Simulation summary

1. IrCo₆Pt (P6̄m2): r²SCAN N(E) within ~0.4 eV of E_F 0.770 states/eV per atom, DOS spin polarization near E_F -56.46 %, largest on-site spin moment 2.017 μB
2. AuAg₅In₂ (Pbam), substitutional copper on the silver site (site 3 of 3), 1 in 20: GGA-PBEsol N(E) within ~0.4 eV of E_F 0.286 states/eV per atom
3. MnFe₃Se₄ (P4̄2m), substitutional tellurium on the selenium site, 1 in 16: HSE N(E) within ~0.4 eV of E_F 0.002 states/eV per atom, total spin moment per cell 4 μB, largest on-site spin moment 3.864 μB
4. Ba₄BiSe₂ (I4₁/amd), neutral missing selenium atom, 28-atom cell: r²SCAN (remark: doubtful: the average over energy may be far from the value at the Fermi level itself, and can even change the other way) N(E) within ~0.4 eV of E_F 0.727 states/eV per atom
5. TiAuZnGa (Pmmm), neutral Au vacancy, 32-atom cell: GGA-PBEsol N(E) within ~0.4 eV of E_F 0.642 states/eV per atom
6. Sc₄Ga₂CN (P3̄m1), neutral interstitial hydrogen, 32-atom cell: vdW-DF2 N(E) within ~0.4 eV of E_F 0.465 states/eV per atom
7. MgRh₂NiN (P4/mmm), neutral missing magnesium atom, 30-atom cell: r²SCAN+rVV10 N(E) within ~0.4 eV of E_F 0.713 states/eV per atom
8. Ir₂Rh (P4/mmm), neutral missing iridium atom (next to 12 Ir), 54-atom cell: HSE N(E) within ~0.4 eV of E_F 0.818 states/eV per atom